compound & system & theory & remark & result \\
\hline
β-Si3N4(10-10) with surface densities of 4.5 nm⁻² NH2 and 4.5 nm⁻² NH, following replacement of 0.8 nm⁻² NH2 with F & reaction NH2(surface) + 1/2 F2(g) → F(surface) + 1/2 N2(g) + H2(g), 1.32 nm² cell & r2SCAN+rVV10 & not checked against measurements & mean energy of reaction for building up this coverage from zero -2.98 eV \\
Ir(100) slab, initially bare, with I surface coverage of 10.2 atoms per square nanometre & reaction I(g) → I(surface), 1.18 nm² cell & RPBE//r2SCAN+rVV10 & r2SCAN+rVV10 missed its lab check; a rebuilt layer, which a real surface needn't reach & mean energy of reaction for building up this coverage from zero -1.76 eV \\
Mo(100) slab, initially bare, with H surface coverage of 2.5 atoms per square nanometre & reaction H(g) → H(surface), 0.79 nm² cell & RPBE//r2SCAN+rVV10 & r2SCAN+rVV10 missed its lab check; r2SCAN+rVV10's magnetism here may be an artefact & mean energy of reaction for building up this coverage from zero -2.93 eV \\
initially bare InP(110), after adsorbing 1.4 Br per nm² & reaction 1/2 Br2(g) → Br(surface), 1.47 nm² cell & r2SCAN+rVV10 & this method missed its lab check on metals & mean energy of reaction for building up this coverage from zero -1.47 eV \\
H-terminated 4H-SiC(000-1) (one H per top C) with 9.2 H per nm² replaced by Cl & reaction H(surface) + 1/2 Cl2(g) → Cl(surface) + 1/2 H2(g), 0.98 nm² cell & r2SCAN+rVV10 & this method missed its lab check on metals; a rebuilt layer, which a real surface needn't reach; on the hexagonally stacked one of this polytype's two terraces & mean energy of reaction for building up this coverage from zero 0.00 eV \\
7.2 O per nm² adsorbed on fully H-capped Ge(111) (one H on every topmost Ge) & reaction 1/2 O2(g) → O(surface), 1.25 nm² cell & HSE06//r2SCAN+rVV10 & r2SCAN+rVV10 missed its lab check on metals & mean energy of reaction for building up this coverage from zero -2.50 eV; ΔEr averaged over the coverage interval starting at 2.4 nm⁻² and ending at this coverage -2.50 eV \\
initially bare Ag(111), after adsorbing 27.8 H per nm² & reaction 1/2 H2(g) → H(surface), 0.86 nm² cell & RPBE//r2SCAN+rVV10 & r2SCAN+rVV10 missed its lab check; a rebuilt layer, which a real surface needn't reach & mean energy of reaction for building up this coverage from zero 0.55 eV; ΔEr averaged over the coverage interval starting at 20.9 nm⁻² and ending at this coverage 0.79 eV \\
clean (2×2) adatom-reconstructed Si(111) surface, with rest atoms, after uptake of 10.4 I atoms/nm² & reaction HI(g) → I(surface) + 1/2 H2(g), 1.53 nm² cell & RPBE//r2SCAN+rVV10 & r2SCAN+rVV10 missed its lab check on metals; a rebuilt layer, which a real surface needn't reach & mean energy of reaction for building up this coverage from zero -0.74 eV \\
initially bare tetragonal SrTiO3(001), TiO2-ended, after replacing 2.5 O per nm² by S & reaction O(surface) + 1/2 S2(g) → S(surface) + 1/2 O2(g), 1.21 nm² cell & RPBE//r2SCAN+rVV10 & not checked against measurements; a rebuilt layer, which a real surface needn't reach & mean energy of reaction for building up this coverage from zero 0.74 eV \\
initially clean GaAs(110) with 6.7 adsorbed HBr molecules per nm² & reaction HBr(g) → HBr(surface, split or whole), 1.35 nm² cell & r2SCAN+rVV10 & this method missed its lab check on metals; a rebuilt layer, which a real surface needn't reach & mean energy of reaction for building up this coverage from zero -1.23 eV; ΔEr averaged over the coverage interval starting at 4.4 nm⁻² and ending at this coverage -0.38 eV \\
originally unterminated anatase TiO2(001) in which 7.0 oxygen atoms per nm² have each been exchanged for 2 fluorine & reaction O(surface) + F2(g) → 2 F(surface) + 1/2 O2(g), 1.28 nm² cell & HSE06//r2SCAN+rVV10 & not checked against measurements; the starting surface has a lower form & mean energy of reaction for building up this coverage from zero -4.90 eV \\
F-modified GaN(0001) surface (3 F per 4 top Ga) after exchanging 1.0 N per nm² for 3 F each & reaction N(surface) + 3/2 F2(g) → 3 F(surface) + 1/2 N2(g), 1.05 nm² cell & rev-vdW-DF2//r2SCAN+rVV10 & not checked against measurements; a rebuilt layer, which a real surface needn't reach; the polar slab has an unscreened field & mean energy of reaction for building up this coverage from zero -9.97 eV \\
initially bare Pd(111), after adsorbing 7.6 Cl per nm² & reaction Cl(g) → Cl(surface), 0.79 nm² cell & r2SCAN+rVV10 & this method missed its lab check; its electronic state is in doubt; r2SCAN+rVV10's magnetism here may be an artefact & mean energy of reaction for building up this coverage from zero -3.01 eV \\
diamond(111), with one H on each top C atom, after replacing 4.6 H per nm² by Cl & reaction H(surface) + 1/2 Cl2(g) → Cl(surface) + 1/2 H2(g), 0.88 nm² cell & rev-vdW-DF2//r2SCAN+rVV10 & r2SCAN+rVV10 missed its lab check on metals & mean energy of reaction for building up this coverage from zero -0.28 eV \\
initially bare bixbyite In2O3(111), after adsorbing 6.8 HCl per nm² & reaction HCl(g) → HCl(surface, split or whole), 1.78 nm² cell & rev-vdW-DF2//r2SCAN+rVV10 & not checked against measurements; a rebuilt layer, which a real surface needn't reach & mean energy of reaction for building up this coverage from zero -1.45 eV; ΔEr averaged over the coverage interval starting at 5.1 nm⁻² and ending at this coverage -1.15 eV \\
clean CoSi2(111) (Si-Co-Si trilayer at the surface) after uptake of 0.9 Cl/nm² & reaction HCl(g) → Cl(surface) + 1/2 H2(g), 1.10 nm² cell & RPBE//r2SCAN+rVV10 & not checked against measurements & mean energy of reaction for building up this coverage from zero -0.57 eV \\